Computed values

Sn3Pt4PdCa2 [P-4m2, no. 115] by DFT (r2SCAN) => imaginary dielectric function ε2 (interband only) at 0.5 eV 90, imaginary dielectric function ε2 (interband only) at 0.75 eV 50, imaginary dielectric function ε2 (interband only) at 1 eV 31, imaginary dielectric function ε2 (interband only) at 1.25 eV 24, imaginary dielectric function ε2 (interband only) at 1.5 eV 21, imaginary dielectric function ε2 (interband only) at 2 eV 14
AgTi4Si4 [C2/m, no. 12] by DFT (r2SCAN) => imaginary dielectric function ε2 (interband only) at 3 eV 12, imaginary dielectric function ε2 (interband only) at 5 eV 12
ZrGa2Al [I-4m2] by DFT (r2SCAN) => imaginary dielectric function ε2 (interband only) at 3 eV 29, imaginary dielectric function ε2 (interband only) at 5 eV 12
Nb2PtAu [Cmmm] by DFT (r2SCAN) => imaginary dielectric function ε2 (interband only) at 0.5 eV 59, imaginary dielectric function ε2 (interband only) at 0.75 eV 42, imaginary dielectric function ε2 (interband only) at 1 eV 44, imaginary dielectric function ε2 (interband only) at 1.25 eV 40, imaginary dielectric function ε2 (interband only) at 1.5 eV 33, imaginary dielectric function ε2 (interband only) at 2 eV 22
Sc3RuGa3 [C2/m] by DFT (r2SCAN) => imaginary dielectric function ε2 (interband only) at 3 eV 13, imaginary dielectric function ε2 (interband only) at 5 eV 9.5
shandite Pb2Ni3S2 by DFT (r2SCAN) => imaginary dielectric function ε2 (interband only) at 3 eV 12, imaginary dielectric function ε2 (interband only) at 5 eV 7.3
AlPd3Sc2 [P-3m1, no. 164] by DFT (r2SCAN) => imaginary dielectric function ε2 (interband only) at 0.5 eV 89, imaginary dielectric function ε2 (interband only) at 0.75 eV 46, imaginary dielectric function ε2 (interband only) at 1 eV 30, imaginary dielectric function ε2 (interband only) at 1.25 eV 16, imaginary dielectric function ε2 (interband only) at 1.5 eV 9.6, imaginary dielectric function ε2 (interband only) at 2 eV 5.0
BaAg6In6 [Immm] by DFT (r2SCAN) => imaginary dielectric function ε2 (interband only) at 3 eV 8.9, imaginary dielectric function ε2 (interband only) at 5 eV 3.2
AuRhHf4 [P4/mmm, no. 123] by DFT (r2SCAN) => imaginary dielectric function ε2 (interband only) at 0.5 eV 46, imaginary dielectric function ε2 (interband only) at 0.75 eV 51, imaginary dielectric function ε2 (interband only) at 1 eV 34, imaginary dielectric function ε2 (interband only) at 1.25 eV 24, imaginary dielectric function ε2 (interband only) at 1.5 eV 26, imaginary dielectric function ε2 (interband only) at 2 eV 21
Mo8Ta3 [C2/m, no. 12] by DFT (r2SCAN) => imaginary dielectric function ε2 (interband only) at 0.5 eV 52, imaginary dielectric function ε2 (interband only) at 0.75 eV 36, imaginary dielectric function ε2 (interband only) at 1 eV 38, imaginary dielectric function ε2 (interband only) at 1.25 eV 39, imaginary dielectric function ε2 (interband only) at 1.5 eV 34, imaginary dielectric function ε2 (interband only) at 2 eV 27
AlZn2Hf2 [P4/mbm, no. 127] by DFT (r2SCAN) => imaginary dielectric function ε2 (interband only) at 3 eV 12, imaginary dielectric function ε2 (interband only) at 5 eV 9.4
2H-VTe2 [P63/mmc] by r²SCAN+rVV10 => imaginary dielectric function ε2 (interband only) at 0.5 eV 1.2, imaginary dielectric function ε2 (interband only) at 0.75 eV 15, imaginary dielectric function ε2 (interband only) at 1 eV 17, imaginary dielectric function ε2 (interband only) at 1.25 eV 12, imaginary dielectric function ε2 (interband only) at 1.5 eV 14, imaginary dielectric function ε2 (interband only) at 2 eV 12
AlAuNiTi [F-43m, no. 216] by DFT (r2SCAN) => imaginary dielectric function ε2 (interband only) at 0.5 eV 33, imaginary dielectric function ε2 (interband only) at 0.75 eV 36, imaginary dielectric function ε2 (interband only) at 1 eV 30, imaginary dielectric function ε2 (interband only) at 1.25 eV 16, imaginary dielectric function ε2 (interband only) at 1.5 eV 12, imaginary dielectric function ε2 (interband only) at 2 eV 14
Pt3CuSi5 [C2/c] by DFT (r2SCAN) => imaginary dielectric function ε2 (interband only) at 3 eV 9.5, imaginary dielectric function ε2 (interband only) at 5 eV 9.2
Zr3RuRh2Ga3 [P-62m] by DFT (r2SCAN) => imaginary dielectric function ε2 (interband only) at 0.5 eV 86, imaginary dielectric function ε2 (interband only) at 0.75 eV 51, imaginary dielectric function ε2 (interband only) at 1 eV 32, imaginary dielectric function ε2 (interband only) at 1.25 eV 16, imaginary dielectric function ε2 (interband only) at 1.5 eV 13, imaginary dielectric function ε2 (interband only) at 2 eV 16
BiIn2Te3 [Immm] by r²SCAN+rVV10 => imaginary dielectric function ε2 (interband only) at 0.5 eV 49, imaginary dielectric function ε2 (interband only) at 0.75 eV 40, imaginary dielectric function ε2 (interband only) at 1 eV 34, imaginary dielectric function ε2 (interband only) at 1.25 eV 38, imaginary dielectric function ε2 (interband only) at 1.5 eV 31, imaginary dielectric function ε2 (interband only) at 2 eV 26